When the removal of one surface atom as H2O(g) on α-MoO3(010) (initially bare) at a coverage of 5.4 HBr/nm² (1.29 nm² surface cell) is calculated with r²SCAN+rVV10 (remark: not checked against measurements; a rebuilt layer, which a real surface needn't reach; an upper bound; the slab may be too thin), the minimum removal energy over the sites sampled, any ligands coming from the surface is 1.53 eV. When SiHCl2 adsorbed on Si-terminated CoSi2(111) precovered with 1.8 PF3 per nm² (1.12 nm² cell) is calculated with RPBE//rev-vdW-DF2 (remark: the same calculation in rev-vdW-DF2 missed its lab check on clean surfaces), the reaction energy to form it from the gases HCl, SiH4 and H2 is -1.65 eV and the change in adsorbate binding energy from the clean surface (positive = weakened, negative = strengthened) is 0.09 eV. We ran r²SCAN+rVV10 on the band of the O-H stretch of weakly hydrogen-bonded OH bonded to Si (mixed with the O-H stretch of OH bonded to Si; the higher in wavenumber of 2 such; one mode per cell) at the reacting site after the step O-SiMe3* + AlMe3 → O-AlMe2* + SiMe4 (earlier: SiMe3(NMe2) binds at O-H and loses NMe2 as HNMe2) on (101)-oriented alpha-cristobalite SiO2 with 4.9 Q3 Si-OH surface sites per nm² (cell area 1.6 nm²) (remark: the product may have lower forms) and found that its mean bond length ⟨r⟩ of the stretching bonds is 0.963 Å, its bond-projected interatomic force constant in Cartesian coordinates is 49.4 eV/Å², its band composition (share of the assigned motion) is 77 % and its dHB(H···O) is 2.50 Å. We ran r²SCAN+rVV10 on ZnO (wurtzite), Ca content 41.7% of cation sites (cell relaxed to zero stress, single Zn28Ca20O48 SQS, all units switched together via the layered hexagonal phase) and found that its average volume per cation in the transition-state structure is 26.43 Å^3, its c/a at the transition state is 1.270 and its calculated band gap (at the transition state) is 2.14 eV. We ran HSE06 on a C_N-Be_Al pair in AlN (charge +1, spin 1/2, about Cs symmetry, nucleus: Al with 3 N at 1.85 to 1.91 Å and 1 C at 2.23 Å, 2.23 Å from the atom with the most spin, mean of 2 alike) (remark: this charge is never the stable one; the isotropic part lacks core polarization) and found that its isotropic ²⁷Al HFCC is 55.6 MHz and its ²⁷Al anisotropic hyperfine constant b (A∥ = a + 2b) is 10.3 MHz. We ran HSE06//r²SCAN+rVV10 on the removal of one surface atom as WO2F2(g) on m-WO3(001), clean before modification, with 5.5 O nm⁻² converted to 2 F each (1.08 nm² surface cell) (remark: not checked against measurements; a rebuilt layer, which a real surface needn't reach; an upper bound) and found that its minimum removal energy over the sites sampled, any ligands coming from the surface is 1.05 eV. We ran r2SCAN on Sn_i migration in TiTaN2 (space group I4_1/amd) (ordered alloy) and found that its Bader charge on Sn at the saddle point is -0.08 e, its transition-state tin magnetic moment is 0 Bohr magnetons, its relaxation volume ΔV_rel at the transition state is 36.4 Å^3, its closest Sn-N contact in the saddle-point configuration is 2.23 Å, its closest Sn-Ti contact in the saddle-point configuration is 2.40 Å and its closest Sn-Ta contact in the saddle-point configuration is 2.55 Å. When an In atom (with a share of the trapped electrons; neighbours O at 2.09, 2.12, 2.19 and 2.22 Å; nearest metal In at 2.87 Å; 4.29 Å from the defect) at interstitial H (charge -1; as a hydroxyl; nearest metals Zn at 2.5 Å, In at 2.8 Å, In at 3.0 Å, In at 3.1 Å and Zn at 3.2 Å) in amorphous In-Ga-Zn-O (In:Ga:Zn = 2:1:2) is calculated with LAK on r²SCAN geometries (remark: such values missed their lab check, which had only other elements; a learned potential made the glass; metals trap two of the electrons, and in HSE06 such forms are almost never as stable as charge +1), the ¹¹⁵In quadrupolar coupling constant C_Q is 128 MHz and the quadrupole asymmetry parameter η is 0.37. We ran LAK ΔSCF on r²SCAN geometries on an In atom (with a share of the trapped electrons; neighbours O at 2.16, 2.18, 2.23, 2.24 and 2.25 Å; nearest metal Zn at 2.92 Å; 1.94 Å from the defect) at an O vacancy with one H 3.4 Å away (charge -1; as H on metal; the missing O was bonded to 3 In and 1 Zn; the metals nearest to the vacant site are Zn at 1.6 Å, In at 1.9 Å, In at 1.9 Å, In at 2.8 Å and In at 3.4 Å) in non-crystalline In-Zn oxide of metal composition In:Zn = 1:1 (remark: not checked against measurements; a learned potential made the glass; it may ionize in a larger cell; metals trap two of the electrons, and in HSE06 such forms are almost never as stable as charge +1; without the cell's charged background, about 0.2 eV higher per unit of positive charge) and found that its In 3d core-level binding energy shift relative to the In average in the defect-free film is -0.74 eV. When Cr_Ge in tetragonal GeO2 (total spin moment of 1 μB in the +1 charge state and 2 μB in the 0 charge state) is calculated with DD-r²SCAN (remark: a lower electronic state was found; such values missed their lab check), the lattice relaxation energy in charge state +1, starting from the relaxed structure of charge state 0 is 0.76 eV, the S (q = +1, from the q = 0 geometry) is 10, the effective phonon frequency ħΩ for charge state +1 in the +1/0 configuration coordinate diagram is 65 meV, the lattice relaxation energy in charge state 0, starting from the relaxed structure of charge state +1 is 0.81 eV, the S (q = 0, from the q = +1 geometry) is 11 and the effective phonon frequency ħΩ for charge state 0 in the +1/0 configuration coordinate diagram is 68 meV. We ran CCSD(T)//ωB97X-D3(BJ) on the gas-phase dissociation BCl2(OSiMe3) → BCl(OSiMe3) + Cl (remark: not checked against measurements) and found that its dissociation energy at 0 K is 5.13 eV. When an O atom (bonded to H and C; donating an H bond to O) of intact adsorbed acetylacetone (enol) on α-Al2O3(1-102) after hydroxylation, with 4.1 OH/nm² in terminal and 4.1 OH/nm² in bridging positions (θ = 0.82 nm⁻²) is calculated with PBEsol ΔSCF on r²SCAN+rVV10 geometries (remark: at best metastable, as a reacted form is lower), the O 1s BE (vs. E_vac of the adsorbate-free surface, one-point calibration to experiment) is 538.18 eV and the ΔBE(O 1s) vs. the substrate peak is 2.32 eV. We ran RPBE//rev-vdW-DF2 on CH3CH(CH3)OH* → CH3CH(CH3)O* + H* on Ru(0001) precovered with 1.3 dmbd nm⁻² (1.59 nm² cell, dmbd: 2,3-dimethylbutadiene) (remark: the reactant is unbound in this method, so this means little) and found that its activation barrier relative to the adsorbed reactant is 0.69 eV. We ran DD-PBE0 on HSE06 geometries on Ru on Zr's site in monoclinic ZrO2 (space group P21/c) (charge -3, spin 1/2, about C1 symmetry, nucleus: Zr with 7 O at 2.01 to 2.30 Å and 1 Ru at 2.79 Å, 2.79 Å from the atom with the most spin) (remark: hardly checked against measurements for such a metal; this charge is never the stable one; the isotropic part lacks core polarization) and found that its axial hyperfine parameter b of ⁹¹Zr (defined by A∥ = a + 2b) is 0.70 MHz. We ran HISS on V_As near the interface of coherently strained In0.5Ga0.5As on InP(001) (at a depth of 6.6 Å in the In0.5Ga0.5As from interface 1, with 2 Ga + 2 In as nearest neighbors) (remark: one site in one model; shallow levels aren't counted) and found that its sole stable charge state within the In0.5Ga0.5As band gap is 1 e. When the reaction SiF4* → SiF3* + F* on Si-terminated tetragonal WSi2(112) precovered with 14.5 Si per nm² (1.24 nm² cell) is calculated with harmonic transition-state theory on optB88-vdW//rev-vdW-DF2 (remark: the same calculation in rev-vdW-DF2 missed its lab check on clean surfaces' barriers; the barrier may be far too high, as the path may not begin at the reactant's lowest pose; the search may have missed a lower arrangement of the layer; DFT didn't follow the whole path), the log10 of the reactive sticking probability at 300 °C is -6.3.